Within hybrid DFT (HSE06), the (001) face of BaPdSn intermetallic (P2_13) (film thickness 7.1 Å) is found to have a calculated E_gap of 0.0 eV.
The (110) face of NbMo8 intermetallic (I4/mmm) (film thickness 20.0 Å) was studied in hybrid DFT (HSE06), where its calculated E_gap equals 0.0 eV.
Within hybrid DFT (HSE06), magnesium gallium arsenide (MgGaAs) (C2) is found to have a calculated E_gap of 0.5 eV.
The (110) face of scandium indium zinc selenide (ScInZnSe3) (Cmcm) (film thickness 7.5 Å) was studied in DFT (r2SCAN), where its calculated E_gap equals 2.1 eV.
Within PBEsol+DMFT, the (100) face of calcium cobalt arsenide (CaCo2As2) (P4/nmm) (film thickness 6.1 Å) is found to have a calculated E_gap of 0.0 eV.
Within DFT (r2SCAN), the (110) face of Ir4Zn5 intermetallic (I4/mmm) (film thickness 11.2 Å) is found to have a calculated E_gap of 0.0 eV.
vanadium niobium oxide (VNbO4) (Cmm2) was studied in HISS (remark: doubtful), where its calculated E_gap equals 1.1 eV.
Within GW (G0W0 from r²SCAN), indium gallium aluminum arsenide (In3Ga4AlAs8) (Pm) is found to have a calculated E_gap of 0.7 eV.
Within DFT-PBEsol, BaPdNiGa intermetallic (R3m) is found to have a calculated E_gap of 0.0 eV.
Within r²SCAN+rVV10, OSZn2 (I-42d) is found to have a calculated E_gap of 1.7 eV. In the lab, ZnO0.5S0.5 (alloy) shows a band gap of 2.6 eV (films by pulsed laser deposition and ALD).
Within hybrid DFT (HSE06), the (010) surface of CdHg2Zn2Se5 (Imm2) (8.3 Å film) is found to have a calculated E_gap of 1.7 eV.
Within hybrid DFT (HSE06), the (100) face of Al2As2InSb (I-4m2) (film thickness 8.5 Å) is found to have a calculated E_gap of 1.4 eV.
Within DFT (r2SCAN), Sc2ZnAl3 intermetallic (P6_3/mmc) is found to have a calculated E_gap of 0.0 eV.
Within DFT (r2SCAN), Mo3IrPt2 (P2/m) is found to have a calculated E_gap of 0.0 eV.
A (001)-oriented slab of YIr4Ga6 intermetallic (roughly 9 angstroms thick, using the ordered phase's crystallographic axes, outermost gallium atoms replaced by aluminum) was studied in DFT (LDA), where its calculated E_gap equals 0.0 eV.
Within hybrid DFT (HSE06), the (010) face of AsGa2InN2 (Imm2) (film thickness 5.4 Å) is found to have a calculated E_gap of 0.0 eV.
The (0001) face of Rh2Pd intermetallic (P-3m1) (film thickness 6.6 Å) was studied in TASK, where its calculated E_gap equals 0.0 eV.
The (11-20) face of Br2HK (P6_3/mmc) (film thickness 10.2 Å) was studied in HSEsol, where its calculated E_gap equals 5.6 eV.
Within vdW-DF-cx, a (010)-oriented slab of MnIr5 intermetallic (≈11 Å thick, Ir → Pt substitution at the outermost Ir sites) is found to have a calculated E_gap of 0.0 eV.
Within hybrid DFT (HSE06), the (11-20) face of NiCu2Al intermetallic (R3m) (film thickness 6.5 Å) is found to have a calculated E_gap of 0.0 eV.
A 2D form of tantalum cobalt telluride (TaCoTe2) (P2_1/c) (thickness of 2 layers) was studied in BEEF-vdW, where its calculated E_gap equals 0.0 eV.
BaSeSrTe (R3m) was studied in GLLB-SC, where its calculated E_gap equals 3.5 eV.
Within hybrid DFT (HSE06), copper zirconium telluride (Cu2ZrTe3) (C2/m) is found to have a calculated E_gap of 0.4 eV.
Within hybrid DFT (HSE06), Tl2CdGeS4 (I-42m) is found to have a calculated E_gap of 1.6 eV.
Within DFT-PBEsol, Ag10CuAu3 intermetallic (Pm) is found to have a calculated E_gap of 0.0 eV.
Within WC, the (001) face of BBiS4Sr (C2/m) (film thickness 14.6 Å) is found to have a calculated E_gap of 1.8 eV.
The (0001) face of Ta5Mo2 intermetallic (R-3m) (film thickness 6.5 Å) was studied in hybrid DFT (HSE06), where its calculated E_gap equals 0.0 eV.
The (110) face of Sc3HfCu2 intermetallic (P4/mmm) (film thickness 9.0 Å) was studied in HSEsol+SOC, where its calculated E_gap equals 0.0 eV.
The (010) face of yttrium palladium germanide (Y2PdGe) (Amm2) (film thickness 5.8 Å) was studied in WC, where its calculated E_gap equals 0.0 eV.
Within hybrid DFT (HSE06), the (11-20) surface of InAl3As3Sb (R3m) (6.3 Å film) is found to have a calculated E_gap of 0.8 eV.
Within LDA (VWN), rutile F2Mg is found to have a calculated E_gap of 6.7 eV. Experiment gives it a band gap of 12.0 eV.
A 2D form of I2O2Sr2Zn (I4/mmm) (thickness 1 layer) was studied in HSE06+D3, where its calculated E_gap equals 3.2 eV.